## rhombohedral Ga2 Mn1 O6 Sr2 (R-3m), pressure: 5 GPa
DFT (r2SCAN) results
magnetization M: 0.27 Bohr magnetons per atom

## triclinic Bi1 Nb1 O4 (P-1), (010)-plane biaxial strain: -0.5%
DFT (r2SCAN) results
remark: doubtful
hole effective mass m_h* harmonically averaged over directions: 1.284 mₑ

## LaYO2Te (I4mm), -0.8% biaxial strain in the (001) plane
DFT (r2SCAN) results
hole effective mass m_h* harmonically averaged over directions: 0.489 mₑ
energy difference ΔE with respect to the unstrained lattice: 1.574 meV/atom
mean in-plane stress (negative in compression): -1.533 GPa

## rhombohedral Ba1 Bi2 Li4 (R-3m)
r2SCAN+rVV10 results
heat of formation: -0.80 eV atom⁻¹

## YTaBi2O8 (Immm)
DFT-PBEsol results
heat of formation: -2.11 eV atom⁻¹

## trigonal Mo2 S1 Te7 V2 (P3m1), +0.5% axial strain in the [0001] direction
TASK results
density of states N(E) averaged over approximately E_F ± 0.4 eV: 0.329 states/eV per atom
spin polarization ratio near the Fermi energy: 23.37 %
maximum local spin moment: 1.649 μB

## Ti2NbGa2 (P4/mbm)
DFT-PBEsol results
incompressibility: 143 GPa

## monoclinic Te8 W5 (C2/m)
DFT (LDA) results
remark: doubtful: it includes the strain energy of another functional's geometry
heat of formation: 0.20 eV atom⁻¹